Simulation summary

With DFT-PBE, we obtain for ZrSiCSn (space group Pmm2) an energy of formation of 0.38 eV per atom.

Calculations on InGa2P3 (space group #119) with HSE06@PBE yield a theoretical band gap of 2.06 eV.

Calculations on BaAu2ZrSe4 (space group #44) with DFT-PBE yield a density of states within about 0.2 eV of the Fermi level of 0.200 states/eV per atom.

With MACE-MPA-0 (machine-learned potential), we obtain for CaZrTa2O8 (space group #5) a bulk modulus of 154 GPa.

With SevenNet-l3i5 (machine-learned potential), we obtain for Sn2PbSi (space group R3m) an energy of formation of 0.23 eV per atom.

With DFT-r2SCAN, we obtain for β-WB (space group Cmcm) (+1.5% uniaxial strain along [001], other dimensions held) a density of states within about 0.2 eV of the Fermi level of 0.370 states/eV per atom, a mean Fermi velocity of 6.992 10⁵ m/s, an energy relative to the unstrained cell of 4.026 meV/atom and a uniaxial stress, positive in tension of 8.365 GPa.

With PBE+D3(BJ), we obtain for VWS3Se (space group #156) a density of states within about 0.2 eV of the Fermi level of 0.252 states/eV per atom, a spin polarisation near the Fermi level of -28.69 % and a largest spin moment on one atom of 0.646 μB.

Calculations on MnFePd6 (space group #225) with DFT-r2SCAN (remark: doubtful) yield a spin polarisation near the Fermi level of -40.17 %.

With PET-OMat-S (machine-learned potential), we obtain for SrFe2HfO6 (space group R32) a volume of 11.8 Å³ per atom.

With MACE-MPA-0 (machine-learned potential), we obtain for PdNiSi (space group #216) (remark: without LO-TO splitting) a top optical phonon of 251 cm⁻¹.

Calculations on NbMoSe2Te2 (space group #156) with vdW-DF-cx (remark: doubtful: it includes the strain energy of another functional's geometry) yield an energy of formation of -0.51 eV per atom.

With DFT-PBE, we obtain for Tl2CdGeTe4 (space group I-42m) (remark: without LO-TO splitting) a top optical phonon of 206 cm⁻¹.

Calculations on In2SbCl (space group #31) (-1% uniaxial strain along [010]) with DFT-PBEsol yield a lowest optical phonon at the zone centre (negative if imaginary) of 12.52 cm⁻¹.

Calculations on Ru3AuAlB7 (space group #6) with rSCAN (remark: doubtful: it includes the strain energy of another functional's geometry) yield an energy of formation of -0.02 eV per atom.

Calculations on a 2D sheet of SnS with DFT (LDA) (remark: without LO-TO splitting) yield a top optical phonon of 297 cm⁻¹.

With PET-OMat-S (machine-learned potential), we obtain for Cr3Si (space group #225) a bulk modulus of 159 GPa.

With MS2, we obtain for CdHgSbCl (space group P3m1) (at 0.5 GPa) a density of states within about 0.2 eV of the Fermi level of 0.224 states/eV per atom.

Calculations on Al3PAs2 (space group #156) (+0.5% biaxial strain in the (0001) plane) with SevenNet-l3i5 (machine-learned potential) yield a volume of 22.6 Å³ per atom.

With GFN1-xTB (tight binding), we obtain for CuPt-ordered Ga0.5Al0.5As (space group #160) (-3% uniaxial strain along [0001]) an energy relative to the unstrained cell of 6.127 meV/atom and a uniaxial stress, positive in tension of -2.852 GPa.

Calculations on Zr2InB (space group #194) with MACE-MPA-0 (machine-learned potential) yield a volume of 19.3 Å³ per atom.

Calculations on BaNi2B2O7 (space group #63) with PBE+U yield an energy of formation of -2.12 eV per atom.

With DFT-PBEsol, we obtain for LiLa2FeO6 (space group #148) (-1.2% biaxial strain in the (0001) plane) a largest spin moment on one atom of 2.270 μB, an energy relative to the unstrained cell of 2.550 meV/atom and a mean in-plane stress, positive in tension of -2.824 GPa.

With DFT-HSE06, we obtain for YSc2In2N5 (space group #44) (+1.6% biaxial strain in the (001) plane) a theoretical smallest direct gap of 2.595 eV.

Calculations on Y4CdAs4S (space group #160) (+2% uniaxial strain along [0001], other dimensions held) with DFT-PBE yield a mean distance to the nearest neighbour of 2.735 Å, a shortest distance from Cd to its first shell of neighbours of 2.634 Å and a longest distance from Cd to its first shell of neighbours of 2.771 Å.

Calculations on TaPtS4 (space group #10) (at 1.5 GPa) with optB88-vdW yield a volume of 19.5 Å³ per atom.

Calculations on BaPdNiAs2 (space group #119) with rSCAN yield a theoretical band gap of 0.00 eV.

Calculations on SnZnTe2 (space group #166) (at 4 GPa) with DFT-PBEsol yield a lattice constant a of 4.096 Å, a lattice constant c of 20.37 Å, a density of 7.391 g/cm³, a mean distance to the nearest neighbour of 2.860 Å, a shortest distance from Te to its first shell of neighbours of 2.805 Å and a longest distance from Te to its first shell of neighbours of 3.026 Å.

Calculations on Ag2Al2SSe3 (space group P3m1) with vdW-DF2 yield a theoretical band gap of 0.00 eV.

With RPBE, we obtain for Ag5SnPbO6 (space group #149) (-2.25% uniaxial strain along [11-20]) a density of states within about 0.4 eV of the Fermi level of 0.125 states/eV per atom.

Calculations on beta-SbO2 (space group #15) (+1.6% uniaxial strain along [001], other dimensions held) with PET-OMat-S (machine-learned potential) yield an energy relative to the unstrained cell of 2.061 meV/atom and a uniaxial stress, positive in tension of 3.034 GPa.

With revPBE, we obtain for Li2PbTiSe4 (space group #25) a density of states within about 0.2 eV of the Fermi level of 0.218 states/eV per atom.

Calculations on Li2I3 (space group #167) (at 2 GPa) with DFT (LDA) yield a theoretical band gap of 0.00 eV.